Compound; System; Theory; Remark; (+2/0) thermodynamic transition level below the conduction band edge [eV]; (+2/0) thermodynamic transition level above the valence band edge [eV]
peroxide defect formed by hole self-trapping (charge state +2) in a-InGaZnO₄ (cooling rate 3 K/ps); within a few Å of a VBM O site, initial bond lengths: O–Ga 1.82 Å, O–Zn 1.89 and 1.90 Å; HSE06 (relaxed in HSE06); "a learned potential made the glass; not checked against measurements, and a related check on crystals missed; one site in one model"; 1.74; 1.03